DFT results

AlF<sub>3</sub> (aluminum trifluoride), knocked-on fluorine atom, α-AlF<sub>3</sub>, CN 2 (Al), 176-atom box at 0 K, [-0.74 -0.26 1 0.58] recoil 97° from the nearest neighbour bond, impact parameter 0.1 Å on the F atom 2.9 Å away along the path, one trajectory, PKA energy 24.8 eV / r2SCAN molecular dynamics / excess potential energy over the defect-free crystal at t = 2.84 fs 0.62 eV / excess potential energy over the defect-free crystal at t = 4.26 fs 1.46 eV / excess potential energy over the defect-free crystal at t = 6.41 fs 3.47 eV / excess potential energy over the defect-free crystal at t = 9.4 fs 8.34 eV / excess potential energy over the defect-free crystal at t = 13.64 fs 15.20 eV / excess potential energy over the defect-free crystal at t = 20.66 fs 8.33 eV
MoS<sub>2</sub> (molybdenum(IV) sulfide), knocked-on molybdenum atom, 2H phase, one run with a 15.7 eV PKA bonded to 6 S atoms, 150-atom cell at 0 K, r2SCAN+rVV10 lattice constants, PKA launched ~3° off [0001] and 48° from the vector to a bonded neighbour, aimed 0.2 Å wide of the S atom 4.7 Å in front / RPBE on r2SCAN geometries (remark: not checked against measurements) / excess potential energy ΔE<sub>pot</sub> over the pristine lattice at the trajectory's highest-energy snapshot 12.31 eV